PET-OMAD-S (machine-learned potential) run on In2GaSe3, 2D form finished: ΔE_mix vs. isostructural 2D GaSe and 2D InSe = 3.456 meV per atom
DFT (PBEsol) run on In5GaSe6, 2D form finished: ΔE_mix vs. isostructural 2D GaSe and 2D InSe = 2.854 meV per atom